{"compound": "BaHgIn", "space_group": "Imm2", "system": "(011) slab", "method": "r2SCAN", "surface energy [J/m2]": 0.47}
{"compound": "double perovskite La2MgSnO6", "method": "r2SCAN, from the elastic constants", "longitudinal sound speed of a polycrystal [km/s]": 6.17, "shear sound speed of a polycrystal [km/s]": 3.43, "Debye temperature from the elastic constants [K]": 483}
{"compound": "MnBe2", "space_group": "P6_3/mmc", "system": "(11-22) slab", "method": "r2SCAN", "surface energy [J/m2]": 2.68}
{"compound": "AgScSe2", "space_group": "P-3m1", "method": "r2SCAN", "volume [Å³/atom]": 21.8}
{"compound": "MnPtSO6", "space_group": "P-31c", "method": "r2SCAN+U", "volume [Å³/atom]": 10.3}
{"compound": "Li3Pd4Sb", "space_group": "I4/mmm", "method": "r2SCAN+rVV10", "magnetic moment [μB/atom]": 0.00}
{"compound": "tetragonal BiOI", "space_group": "P4/nmm", "method": "G0W0 from r2SCAN (with r2SCAN's spin-orbit coupling added)", "computed least direct gap by G0W0 with spin-orbit coupling [eV]": 2.36, "computed excess of the least direct gap over the band gap by G0W0 with spin-orbit coupling [eV]": 0.05}
{"compound": "Y7ScO12", "space_group": "C2/c", "method": "r2SCAN", "remark": "without LO-TO splitting", "highest zone-center phonon [cm-1]": 601}
{"compound": "Sr3Ge2P4", "space_group": "P2_1/c", "method": "r2SCAN+rVV10", "static dielectric constant": 15.2}
{"compound": "Bi2Ge3O9", "space_group": "P6_3/m", "method": "HSE06 with spin-orbit coupling", "excess of the least direct gap over the band gap by HSE06 with spin-orbit coupling [eV]": 0.00, "narrowing of HSE06's band gap by spin-orbit coupling [eV]": 0.16}
{"compound": "PbCu2CdTe3S", "space_group": "Cm", "system": "(100) surface", "method": "r2SCAN+rVV10", "surface energy [J/m2]": 0.42}
{"compound": "Cs2PSe5", "space_group": "P-1", "system": "(111) slab", "method": "r2SCAN+rVV10", "surface energy [J/m2]": 0.23}
{"compound": "LuMoO4", "space_group": "C2/c", "method": "r2SCANh", "magnetic moment [μB/atom]": 0.00}
{"compound": "MnFe2Ga3", "space_group": "P4/mmm", "method": "r2SCAN", "formation energy [eV/atom]": -0.13}
{"compound": "ScIn2Cl5", "space_group": "Pnma", "method": "r2SCAN+rVV10", "formation energy [eV/atom]": -1.75}
{"compound": "pyrochlore Y2Ge2O7", "space_group": "Fd-3m", "system": "temperature: 300, grain: 20, mass of: O, mass: 69.5", "method": "Boltzmann equation in the hybrid HSE06, with O's mass set to 69.5", "mean lattice thermal conductivity in grains of 20 nm at 300 K by the Boltzmann equation in HSE06, with one element's mass changed [W/(m K)]": 3.31}